Computed values

the dissociative attachment process e + GeH2FCl → Cl⁻ + GeH2F in the gas phase was studied in B2GP-PLYP-D3(BJ)//ωB97X-D3(BJ) (remark: not checked against measurements), where its thermochemical threshold energy at 0 K equals 0.66 eV.
Within ωB97M-V//ωB97X-D3(BJ), the gas-phase dissociative electron attachment e⁻ + 1-C4H8 → C2H5 + C2H3⁻ (parent molecule: 1-butene) (remark: not checked against measurements) is found to have a thermochemical threshold energy at 0 K of 3.54 eV.
Within PBE0-D3(BJ)//ωB97X-D3(BJ), the gas-phase ion-pair formation e⁻ + SiMe2 → SiMe⁺ + CH3⁻ + e⁻ (remark: not checked against measurements) is found to have a thermochemical threshold energy at 0 K of 10.23 eV.
Within CCSD(T)//ωB97X-D3(BJ), the gas-phase dissociative ionization e⁻ + AlH3(thf) → AlH2(thf) + H⁺ + 2 e⁻ (thf: tetrahydrofuran) (remark: not checked against measurements) is found to have a thermochemical threshold energy at 0 K of 17.32 eV.
the gas-phase dissociative ionization e⁻ + Nb(NtBu)(NEt2) → Nb(NtBu)⁺ + NEt2 + 2 e⁻ was studied in PBE0-D3(BJ)//ωB97X-D3(BJ) (remark: not checked against measurements; a ground state's spin is unsure), where its thermochemical threshold energy at 0 K equals 9.63 eV.
the gas-phase dissociative electron attachment e⁻ + Ru(cod)(CO)2 → Ru(cod)(CO)⁻ + CO (cod: 1,5-cyclooctadiene) was studied in PBE0-D3(BJ)//ωB97X-D3(BJ) (remark: not checked against measurements), where its thermochemical threshold energy at 0 K equals 1.00 eV.
the gas-phase dissociative ionization e⁻ + InO → In + O⁺ + 2 e⁻ was studied in ωB97M-V//ωB97X-D3(BJ) (remark: not checked against measurements; unsure, as CCSD(T) disagrees), where its thermochemical threshold energy at 0 K equals 17.14 eV.
Within r2SCAN-D4//ωB97X-D3(BJ), the dissociative attachment of a free electron to AsHI (gas phase, products AsH⁻ and I) (remark: not checked against measurements) is found to have a thermochemical threshold energy at 0 K of 1.10 eV.
Within r2SCAN-D4//ωB97X-D3(BJ), the gas-phase dissociative ionization e⁻ + Ta(NtBu)(NMe2) → Ta(NtBu)⁺ + NMe2 + 2 e⁻ (remark: not checked against measurements; a ground state's spin is unsure) is found to have a thermochemical threshold energy at 0 K of 10.39 eV.
the gas-phase ion-pair formation e⁻ + SiMeBr → SiMe⁺ + Br⁻ + e⁻ was studied in r2SCAN-D4//ωB97X-D3(BJ) (remark: not checked against measurements), where its thermochemical threshold energy at 0 K equals 7.71 eV.
Within PBE0-D3(BJ)//ωB97X-D3(BJ), the gas-phase dissociative electron attachment e⁻ + Si(nPr)Cl3 → SiCl3⁻ + nPr (remark: not checked against measurements) is found to have a thermochemical threshold energy at 0 K of 0.93 eV.
Within r2SCAN-D4//ωB97X-D3(BJ), the gas-phase dissociative ionization e⁻ + WOI2 → WI2⁺ + O + 2 e⁻ (remark: not checked against measurements) is found to have a thermochemical threshold energy at 0 K of 15.37 eV.